V₄AuGeC₂ in No. 187 by DFT-r2SCAN => g(E_F) 0.65 per eV per atom
ScRuGa₅ in No. 123 by DFT-r2SCAN => g(E_F) 0.33 per eV per atom
Rh₃In₃Ga in No. 166 by DFT-r2SCAN => g(E_F) 0.56 per eV per atom
Mg4In3Sn2 in P-1 by DFT-r2SCAN => g(E_F) 0.38 per eV per atom
Ca₃AuGa₃Ge₂ in No. 189 by DFT-r2SCAN => g(E_F) 0.17 per eV per atom
Y₂Cu₃Ga₅ in No. 115 by DFT-r2SCAN => g(E_F) 0.31 per eV per atom
HgH2F3 in P21/m by r²SCAN+rVV10 => g(E_F) 0.034 per eV per atom
BaAl₂ in No. 227 by DFT-r2SCAN => g(E_F) 0.52 per eV per atom
Ag11Sb3 in Amm2 by DFT-r2SCAN => g(E_F) 0.18 per eV per atom
Ti₈Ta₂Nb in No. 12 by DFT-r2SCAN => g(E_F) 1.25 per eV per atom
Tb₃Au₅Zn in No. 63 by DFT-r2SCAN => g(E_F) 0.64 per eV per atom
Pd6InGe in P4/mmm by DFT-r2SCAN => g(E_F) 0.67 per eV per atom
CrB in Cmcm by DFT-r2SCAN => g(E_F) 0.53 per eV per atom
Y₅RuPd₂ in No. 55 by DFT-r2SCAN => g(E_F) 0.59 per eV per atom
Fe₃Co₃Ga₂ in No. 47 by DFT-r2SCAN => g(E_F) 0.36 per eV per atom
BaPt₂Zn₃ in No. 63 by DFT-r2SCAN => g(E_F) 0.42 per eV per atom
La₆PtP₂S₃ in No. 12 by r²SCAN+rVV10 => g(E_F) 0.56 per eV per atom
RuNb₃S₆ in No. 182 by DFT-r2SCAN => g(E_F) 0.26 per eV per atom
Nb₂W₃Mo₂ in No. 166 by DFT-r2SCAN => g(E_F) 0.43 per eV per atom
Ni₇PdSi₈ in No. 2 by DFT-r2SCAN => g(E_F) 0.27 per eV per atom
ordered RuI₂.₅Br₀.₅ in No. 38 by r²SCAN+rVV10 => g(E_F) 0.15 per eV per atom
Li₂TiV₃O₈ in No. 166 by r²SCAN+U => g(E_F) 0.089 per eV per atom
ScMnRuSi₂ in No. 119 by DFT-r2SCAN => g(E_F) 0.31 per eV per atom
TaMnRu2 in Fm-3m by DFT-r2SCAN => g(E_F) 0.81 per eV per atom